Computed values

Q: What does DFT-r2SCAN give for a-HfO₂ with a crystalline Ta₃Ru overlayer, interfacial oxygen 4.5 nm⁻² (remark: a learned potential made the glass; this method failed its lab check)?
A: The metal gate effective work function is 4.058 eV.

Task: estimate the DFT-r2SCAN result for a-HfSiO₄ with a MoZn overlayer (remark: a learned potential made the glass; this method failed a lab check: effective work function on HfO₂).
Answer: metal gate effective work function 4.177 eV

Q: What does DFT-r2SCAN give for a-ZrO₂ with a largely disordered Zr₃Al overlayer, interfacial oxygen 7 nm⁻² (remark: a learned potential made the glass; this method failed its lab check)?
A: The metal gate effective work function is 3.468 eV.

Q: What does DFT-r2SCAN give for a-SiO₂ with a Nb₃Mo overlayer (remark: a learned potential made the glass)?
A: The metal gate effective work function is 3.942 eV and the work function of the metal surface exposed by separating the interface is 3.849 eV.

Q: What does DFT-r2SCAN give for a-HfSiO₄ with a crystalline HfTiC₂ overlayer, interfacial oxygen 4.5 nm⁻² (remark: a learned potential made the glass; this method failed its lab check)?
A: The metal gate effective work function is 4.080 eV.

Q: What does DFT-r2SCAN give for a-ZrO₂ with a crystalline Mo overlayer, interfacial oxygen 2 nm⁻² (remark: a learned potential made the glass; this method failed its lab check)?
A: The metal gate effective work function is 4.107 eV.

Q: What does DFT-r2SCAN give for CoY on amorphous SiO2 (remark: a learned potential made the glass)?
A: The metal gate effective work function is 3.057 eV and the work function of the metal surface exposed by separating the interface is 2.857 eV.

Task: estimate the DFT-r2SCAN result for Y3Be on amorphous HfO2 (remark: a learned potential made the glass; this method failed a lab check: effective work function on HfO₂).
Answer: metal gate effective work function 3.274 eV

Q: What does DFT-r2SCAN give for a-HfO₂ with a crystalline Mo₃Cr overlayer (remark: a learned potential made the glass; this method failed its lab check)?
A: The metal gate effective work function is 4.155 eV.

Q: What does DFT-r2SCAN give for a-ZrO₂ with a crystalline Ta₃NbC₄ overlayer (remark: a learned potential made the glass; this method failed its lab check)?
A: The metal gate effective work function is 3.975 eV.

Task: estimate the DFT-r2SCAN result for a-ZrO₂ with a largely disordered Zr₃Cu overlayer (remark: a learned potential made the glass; this method failed its lab check).
Answer: metal gate effective work function 3.587 eV

Task: estimate the DFT-r2SCAN result for a-Al₂O₃ with a CoRu overlayer (remark: a learned potential made the glass; this method failed a lab check: effective work function on HfO₂).
Answer: metal gate effective work function 4.610 eV

Task: estimate the DFT-r2SCAN result for a-ZrO₂ with a largely disordered Al₃Ru overlayer, interfacial oxygen 2 nm⁻² (remark: a learned potential made the glass; this method failed its lab check).
Answer: metal gate effective work function 3.561 eV

Q: What does DFT-r2SCAN give for a-Al₂O₃ with a Sc₃Nb overlayer (remark: a learned potential made the glass; this method failed a lab check: effective work function on HfO₂)?
A: The metal gate effective work function is 3.429 eV.

Task: estimate the DFT-r2SCAN result for a-Al₂O₃ with a crystalline Ta₃YN₄ overlayer, interfacial oxygen 7 nm⁻² (remark: a learned potential made the glass; this method failed its lab check).
Answer: metal gate effective work function 4.768 eV

Q: What does DFT-r2SCAN give for a-ZrO₂ with a largely disordered AlPt overlayer (remark: a learned potential made the glass; this method failed its lab check)?
A: The metal gate effective work function is 3.984 eV.

Q: What does DFT-r2SCAN give for a-ZrO₂ with a W₃Os overlayer (remark: a learned potential made the glass; this method failed a lab check: effective work function on HfO₂)?
A: The metal gate effective work function is 4.165 eV.

Task: estimate the DFT-r2SCAN result for a-HfO₂ with a Ba₃Mo overlayer (remark: a learned potential made the glass; this method failed a lab check: effective work function on HfO₂).
Answer: metal gate effective work function 3.170 eV

Q: What does DFT-r2SCAN give for a-Al₂O₃ with a HfPd overlayer (remark: a learned potential made the glass; this method failed a lab check: effective work function on HfO₂)?
A: The metal gate effective work function is 3.809 eV.

Task: estimate the DFT-r2SCAN result for Ir3Os on amorphous ZrO2 (remark: a learned potential made the glass; this method failed a lab check: effective work function on HfO₂).
Answer: metal gate effective work function 4.792 eV

Task: estimate the DFT-r2SCAN result for largely disordered IrY on amorphous HfO2 (remark: a learned potential made the glass; this method failed its lab check).
Answer: metal gate effective work function 3.614 eV

Task: estimate the DFT-r2SCAN result for a-ZrO₂ with a crystalline CuMo overlayer (remark: a learned potential made the glass; this method failed its lab check).
Answer: metal gate effective work function 3.911 eV

Q: What does DFT-r2SCAN give for a-HfO₂ with a largely disordered CuMg overlayer, interfacial oxygen 7 nm⁻² (remark: a learned potential made the glass; this method failed its lab check)?
A: The metal gate effective work function is 3.687 eV.

Task: estimate the DFT-r2SCAN result for a-HfO₂ with a largely disordered BeW overlayer (remark: a learned potential made the glass; this method failed its lab check).
Answer: metal gate effective work function 3.854 eV

Task: estimate the DFT-r2SCAN result for a-ZrO₂ with a V₃Nb overlayer (remark: a learned potential made the glass; this method failed a lab check: effective work function on HfO₂).
Answer: metal gate effective work function 3.785 eV

Q: What does DFT-r2SCAN give for a-ZrO₂ with a Lu₃Ni overlayer (remark: a learned potential made the glass; this method failed a lab check: effective work function on HfO₂)?
A: The metal gate effective work function is 3.589 eV.

Task: estimate the DFT-r2SCAN result for a-HfO₂ with a largely disordered Al₃Ni overlayer, interfacial oxygen 4.5 nm⁻² (remark: a learned potential made the glass; this method failed its lab check).
Answer: metal gate effective work function 3.337 eV

Q: What does DFT-r2SCAN give for a-Al₂O₃ with a Zr₃Y overlayer (remark: a learned potential made the glass; this method failed a lab check: effective work function on HfO₂)?
A: The metal gate effective work function is 3.597 eV.

Q: What does DFT-r2SCAN give for a-Al₂O₃ with a crystalline W₃AlN₄ overlayer, interfacial oxygen 2 nm⁻² (remark: a learned potential made the glass; this method failed its lab check)?
A: The metal gate effective work function is 4.772 eV.

Task: estimate the DFT-r2SCAN result for a-HfO₂ with a largely disordered Zn overlayer, interfacial oxygen 4.5 nm⁻² (remark: a learned potential made the glass; this method failed its lab check).
Answer: metal gate effective work function 4.283 eV

Task: estimate the DFT-r2SCAN result for a-HfO₂ with a Co₃Ir overlayer (remark: a learned potential made the glass; this method failed a lab check: effective work function on HfO₂).
Answer: metal gate effective work function 4.355 eV

Q: What does DFT-r2SCAN give for a-HfO₂ with an Al₃Pt overlayer (remark: a learned potential made the glass; this method failed a lab check: effective work function on HfO₂)?
A: The metal gate effective work function is 3.468 eV.